- the reaction CHCH2CH2C* → CCH2CH2C* + H* on Ir(111): rev-vdW-DF2 (remark: this method missed its lab check; the saddle has no imaginary mode on a rigid slab) activation energy from the adsorbed reactant 0.01 eV
- pair of neutral Fe and As atoms in vacuum, lowest electronic state found, head-on collision, vs. center-of-mass energy: scalar-relativistic CCSD(T) (remark: not checked against measurements) minimum internuclear distance at a collision energy of 1 eV 1.783 Å, minimum internuclear distance at a collision energy of 3 eV 1.666 Å, minimum internuclear distance at a collision energy of 10 eV 1.474 Å, minimum internuclear distance at a collision energy of 30 eV 1.258 Å, minimum internuclear distance at a collision energy of 300 eV 0.783 Å, minimum internuclear distance at a collision energy of 1000 eV 0.550 Å
- all-amorphous HfO₂-on-In₂O₃ stack, mean line of the regular O atoms inside the amorphous HfO2 in a stack: HSE06 ΔSCF (remark: one small model of the interface; includes this model's interface dipole) O 1s chemical shift from the average binding energy in the bulk-like region of the amorphous In₂O₃ 0.18 eV
- cubic boron arsenide [F4̄3m], phosphorus dopant on a boron site (P_B), using elemental reference phases for the atomic chemical potentials: r2SCAN with HSE06 band edges (remark: not checked against measurements) formation energy with the Fermi level at midgap 3.37 eV, preferred defect charge q with the electron chemical potential at mid-gap 1 e
- a Si dangling bond (backed by three C) with added OH near the interface of SiO2 on the polar faces of 4H-SiC, 0.8 Å into the 4H-SiC from interface 1, the Si face, (0001), of 4H-SiC against SiO2: HISS (remark: one site in one model; the site was built around H, so may be tight; a lower structure may be missing; not checked against measurements) E_B vs. free OH radical, positive if bound, constant charge 0 4.83 eV, binding energy (positive if bound) relative to a free OH radical (Fermi level at the VBM of 4H-SiC) 2.83 eV, binding energy (positive if bound) relative to a free OH radical (Fermi level at mid-gap of 4H-SiC) 4.67 eV, binding energy (positive if bound) relative to a free OH radical (Fermi level at the CBM of 4H-SiC) 4.69 eV
- bare Ru(0001), H2 adsorbed on a full inhibitor layer of aniline (bound by aniline → C6H6N* + ½ H2; 1.9 per nm²), 1.57 nm² cell, gas at 10 Pa: transition-state theory on optB88-vdW//r2SCAN+rVV10 (remark: r2SCAN+rVV10 missed its lab check on layers' densities and losses) log10 of the equilibrium site occupancy (fraction of sites) by the intact molecule at 250 °C, neglecting reactions -7.6
- surface-bound SiCl₂ on (101̄1)-oriented hexagonal MoSi₂ with silicon termination: rev-vdW-DF2 (remark: this method missed its lab check; some starts fell apart, so it may be short-lived) chemisorption or physisorption energy (negative if bound) -2.40 eV, formation energy E_f with respect to gaseous HCl, SiH₄ and H₂ -2.60 eV
- 4H-SiC(0001), with one H on each top Si atom, Cl atom (in Cl3Hf; bonded to Hf; Cl-Hf 2.29 Å; one of 2 alike) of the adsorbed product of the step Si-H* + HfCl4 → Si-HfCl3* + HCl, coverage 1.02 per nm²: HSE06 ΔSCF on r2SCAN+rVV10 geometries (remark: not checked against measurements; the product may have lower forms) Cl 2p3/2 BE shift (reference: Cl attached to Hf in HfCl₄ vapor) -1.60 eV